Relaxed structures from a DFT study of interstitial Mo in SiC (P63mc); 4H polytype

They can include metastable forms, forms that only their symmetry keeps from distorting, and reference structures, such as a clean host or a free molecule. Many lattices were held, and may come from another functional. Learned potentials proposed many of the starting structures, and made any amorphous part.

A supercell with the defect (80 C, 1 Mo and 80 Si atoms, charge +2), relaxed in HSE06:
161
Lattice="-6.1558 10.6622 0 7.6948 -2.6655 -10.0772 -12.3116 -5.3311 0" pbc="T T T"
Si 0.004 -5.328 -10.073
Si -4.618 -2.666 -10.076
Si -1.541 -2.666 -10.071
Si 1.538 -2.667 -10.073
Si -3.076 0.001 -10.072
Si 0.001 0 -10.072
C -6.165 -5.33 -8.195
C -3.087 -5.321 -8.188
C -7.7 -2.761 -8.231
C -4.623 -2.663 -8.184
C -1.541 -2.663 -8.184
C 1.534 -2.666 -8.186
C 4.603 -2.659 -8.192
C -9.24 -0.005 -8.208
C -6.156 -0.001 -8.189
C -3.079 0.005 -8.182
C 0 0 -8.185
C 3.07 -0.015 -8.189
C -10.88 2.729 -8.244
C -7.695 2.72 -8.227
C -4.514 2.73 -8.231
C -1.517 2.673 -8.19
C 1.546 2.665 -8.187
C -6.149 5.34 -8.183
C -3.062 5.349 -8.19
C 0.004 5.335 -8.19
Si -9.391 1.88 -7.838
Si -5.99 1.882 -7.747
Si -4.635 -6.181 -7.556
Si -6.142 -3.58 -7.555
Si -3.079 -3.545 -7.556
Si -0.001 -3.545 -7.555
Si -7.692 -1.091 -7.609
Si -1.536 -0.89 -7.555
Si 1.533 -0.897 -7.556
Si 4.61 -0.89 -7.556
Si 3.055 1.74 -7.554
Si -3.029 1.776 -7.554
Si 0.007 1.773 -7.557
Si -1.535 4.446 -7.556
Si -7.697 4.485 -7.56
Si -4.594 4.493 -7.553
Si -3.083 7.119 -7.558
Si -0.047 7.104 -7.557
Si -4.604 -0.896 -7.543
Si 1.523 4.431 -7.55
Mo -7.725 0.967 -6.712
C -7.697 -6.222 -5.662
C -9.236 -3.563 -5.662
C -6.158 -3.559 -5.661
C -3.077 -3.559 -5.663
C -10.791 -0.908 -5.66
C -4.596 -0.908 -5.658
C -1.537 -0.892 -5.663
C 1.537 -0.892 -5.663
C -12.315 1.777 -5.666
C -3.071 1.778 -5.665
C -0.002 1.77 -5.664
C -10.778 4.444 -5.665
C -4.611 4.449 -5.664
C -1.541 4.444 -5.664
C -7.693 4.458 -5.67
C -6.157 7.11 -5.662
C -3.079 7.11 -5.663
C -7.687 -0.936 -5.595
C -6.103 1.753 -5.575
C -9.284 1.757 -5.542
Si -6.163 -5.335 -5.035
Si -7.698 -2.699 -5.014
Si -4.61 -2.682 -5.035
Si -1.539 -2.666 -5.039
Si -3.063 0 -5.037
Si 0 -0.005 -5.043
Si 3.075 -0.009 -5.04
Si 1.533 2.646 -5.036
Si -10.806 2.684 -5.014
Si -4.582 2.686 -5.023
Si -1.53 2.669 -5.041
Si -7.691 2.754 -4.966
Si -9.241 5.338 -5.037
Si -6.144 5.345 -5.036
Si -3.071 5.339 -5.038
Si -0.011 5.332 -5.035
Si -4.617 7.998 -5.042
Si -1.546 7.999 -5.039
Si -9.311 -0.056 -4.945
Si -6.077 -0.056 -4.949
C -9.234 -5.332 -3.15
C -3.08 0.001 -3.153
C -0.003 0 -3.153
C -1.536 2.67 -3.157
C -9.23 5.328 -3.152
C -6.154 5.33 -3.151
C -7.696 7.995 -3.152
C -4.618 7.996 -3.152
C -10.773 -2.667 -3.149
C -7.695 -2.674 -3.135
C -4.615 -2.666 -3.15
C -12.311 0.002 -3.148
C -9.24 -0.016 -3.097
C -6.149 -0.013 -3.102
C -13.849 2.666 -3.15
C -10.777 2.666 -3.134
C -7.693 2.67 -3.114
C -4.615 2.666 -3.144
C -12.308 5.33 -3.146
C -3.076 5.331 -3.15
Si -10.776 -4.442 -2.534
Si -7.691 -4.447 -2.524
Si -12.311 -1.776 -2.521
Si -9.235 -1.797 -2.495
Si -6.151 -1.795 -2.497
Si -3.074 -1.775 -2.522
Si -13.849 0.89 -2.525
Si -10.783 0.891 -2.498
Si -7.693 0.882 -2.498
Si -4.606 0.891 -2.503
Si -1.544 0.895 -2.538
Si -15.39 3.553 -2.536
Si -12.315 3.556 -2.517
Si -9.243 3.563 -2.502
Si -6.142 3.564 -2.503
Si -3.071 3.553 -2.527
Si -10.763 6.223 -2.528
Si -7.691 6.222 -2.521
Si -4.615 6.22 -2.53
Si -6.158 8.884 -2.533
C -10.778 -4.437 -0.635
C -12.313 -1.774 -0.624
C -9.233 -1.783 -0.607
C -6.152 -1.781 -0.611
C -13.851 0.888 -0.624
C -10.776 0.892 -0.61
C -7.696 0.889 -0.612
C -4.619 0.889 -0.617
C -1.558 0.901 -0.648
C -3.08 3.544 -0.638
C -15.388 3.556 -0.635
C -12.31 3.559 -0.619
C -9.234 3.556 -0.613
C -6.153 3.555 -0.615
C -13.839 6.223 -0.63
C -10.75 6.231 -0.638
C -7.687 6.221 -0.625
C -4.615 6.216 -0.632
C -9.229 8.89 -0.626
C -6.156 8.888 -0.632
Si -0.033 0.018 -0.074
Si -15.386 5.338 -0.057
Si -12.281 5.349 -0.056
Si -10.778 -2.661 -0.003
Si -3.085 0.001 -0.005
Si -13.855 2.665 -0.028
Si -4.619 2.661 0
Si -1.543 2.669 -0.011
Si -9.223 5.334 -0.002
Si -6.156 5.33 -0.002
Si -3.08 5.31 -0.046
Si -10.764 8.003 -0.002
Si -7.697 7.996 -0.008
Si -4.614 7.992 -0.045
